First-principles data

Compound	System	Functional	Remark	Result
diamond cubic Si	interstitial carbon atom complexed with a substitutional aluminum dopant (C_i–Al_Si), net spin moment: 0 μB for charge +1, 1 μB for charge 0, metastable defect configuration for charge 0	HISS	it has rearranged away from the named sites; the same atoms are lower as another defect; such barriers missed their lab check, and real ones can be far lower	Marcus capture barrier (electron capture at charge +1) 1.39 eV; Marcus capture barrier (hole capture at charge 0) 2.11 eV
monoclinic Ga2O3	strontium replacing gallium (Sr_Ga), Ga site, CN = 6 (O), d_avg = 2.00 Å, M = 2 μB (q = +1), 1 μB (q = 0), metastable at q = 0	DD-r2SCAN	the same atoms are lower as another defect; the host also self-traps holes; such barriers missed their lab check, and real ones can be far lower	Marcus capture barrier (hole capture at charge 0) 0.00 eV